When trigonal ordered MoSe0.5S1.5 (P3m1, trigonal) is calculated with r2SCAN+rVV10, the average volume of molybdenum atoms by Bader partitioning is 12.7 Å^3, the average volume of selenium atoms by Bader partitioning is 22.9 Å^3 and the average volume of sulfur atoms by Bader partitioning is 21.2 Å^3.
When monoclinic C3H4N4Na2O7 (C2/c, monoclinic) is calculated with r2SCAN+rVV10, the average volume of sodium atoms by Bader partitioning is 8.4 Å^3, the average volume of carbon atoms by Bader partitioning is 7.2 Å^3, the average volume of oxygen atoms by Bader partitioning is 16.8 Å^3, the average volume of nitrogen atoms by Bader partitioning is 10.0 Å^3 and the average volume of hydrogen atoms by Bader partitioning is 1.9 Å^3.
We ran r²SCAN on tetragonal CaYMgZn (P4mm, tetragonal) and found that its average volume of calcium atoms by Bader partitioning is 16.7 Å^3, its average volume of yttrium atoms by Bader partitioning is 21.1 Å^3, its average volume of magnesium atoms by Bader partitioning is 33.8 Å^3 and its average volume of zinc atoms by Bader partitioning is 33.6 Å^3.
When triclinic C15H5BBr2Cl4F2N2O (P-1, triclinic) is calculated with r2SCAN+rVV10, the average volume of chlorine atoms by Bader partitioning is 29.2 Å^3 and the average volume of fluorine atoms by Bader partitioning is 16.0 Å^3.
When orthorhombic La3Cu3Ga (Cmcm, orthorhombic) is calculated with r²SCAN, the average volume of lanthanum atoms by Bader partitioning is 24.9 Å^3, the average volume of copper atoms by Bader partitioning is 20.1 Å^3 and the average volume of gallium atoms by Bader partitioning is 23.9 Å^3.
We ran r2SCAN+rVV10 on orthorhombic Cs2ZrTe3 (Cmcm, orthorhombic) and found that its average volume of cesium atoms by Bader partitioning is 41.9 Å^3, its average volume of zirconium atoms by Bader partitioning is 16.7 Å^3 and its average volume of tellurium atoms by Bader partitioning is 54.8 Å^3.
When orthorhombic ScAg5Zn6 (Immm, orthorhombic) is calculated with r²SCAN, the average volume of scandium atoms by Bader partitioning is 11.4 Å^3, the average volume of silver atoms by Bader partitioning is 18.5 Å^3 and the average volume of zinc atoms by Bader partitioning is 14.8 Å^3.
When cubic Sc2NiCu (Fm-3m, cubic) is calculated with r²SCAN, the average volume of scandium atoms by Bader partitioning is 11.2 Å^3, the average volume of nickel atoms by Bader partitioning is 21.9 Å^3 and the average volume of copper atoms by Bader partitioning is 20.7 Å^3.
When monoclinic C18H30Ni2O24Zn (C2, monoclinic) is calculated with r2SCAN+U+rVV10, the average volume of zinc atoms by Bader partitioning is 9.1 Å^3, the average volume of nickel atoms by Bader partitioning is 8.8 Å^3, the average volume of hydrogen atoms by Bader partitioning is 2.5 Å^3, the average volume of carbon atoms by Bader partitioning is 7.9 Å^3 and the average volume of oxygen atoms by Bader partitioning is 16.3 Å^3.
We ran r2SCAN+rVV10 on monoclinic YCuMgTe3 (P21/m, monoclinic) and found that its average volume of yttrium atoms by Bader partitioning is 16.7 Å^3, its average volume of copper atoms by Bader partitioning is 14.2 Å^3, its average volume of magnesium atoms by Bader partitioning is 6.6 Å^3 and its average volume of tellurium atoms by Bader partitioning is 40.5 Å^3.
We ran r2SCAN+rVV10 on monoclinic Zn2(O2)F4 (Cm, monoclinic) and found that its average volume of zinc atoms by Bader partitioning is 8.8 Å^3, its average volume of oxygen atoms by Bader partitioning is 15.0 Å^3 and its average volume of fluorine atoms by Bader partitioning is 13.3 Å^3.
We ran r²SCAN on orthorhombic Ag4S2F (Cmcm, orthorhombic) and found that its average volume of silver atoms by Bader partitioning is 18.0 Å^3, its average volume of sulfur atoms by Bader partitioning is 20.3 Å^3 and its average volume of fluorine atoms by Bader partitioning is 12.1 Å^3.
When tetragonal Pd12Ag3Al (P4/mmm, tetragonal) is calculated with r²SCAN, the average volume of palladium atoms by Bader partitioning is 16.0 Å^3, the average volume of silver atoms by Bader partitioning is 14.9 Å^3 and the average volume of aluminum atoms by Bader partitioning is 6.8 Å^3.
When Ba3CuGa2 (C2/c) is calculated with r²SCAN, the average volume of barium atoms by Bader partitioning is 33.9 Å^3, the average volume of copper atoms by Bader partitioning is 28.9 Å^3 and the average volume of gallium atoms by Bader partitioning is 34.7 Å^3.
When monoclinic C8H6FNO (P21, monoclinic) is calculated with r2SCAN+rVV10, the average volume of carbon atoms by Bader partitioning is 9.4 Å^3, the average volume of hydrogen atoms by Bader partitioning is 5.8 Å^3, the average volume of oxygen atoms by Bader partitioning is 18.9 Å^3, the average volume of nitrogen atoms by Bader partitioning is 13.9 Å^3 and the average volume of fluorine atoms by Bader partitioning is 16.3 Å^3.
We ran r2SCAN+rVV10 on monoclinic Na4ZnBr6 (Cc, monoclinic) and found that its average volume of sodium atoms by Bader partitioning is 10.5 Å^3, its average volume of zinc atoms by Bader partitioning is 13.6 Å^3 and its average volume of bromine atoms by Bader partitioning is 45.3 Å^3.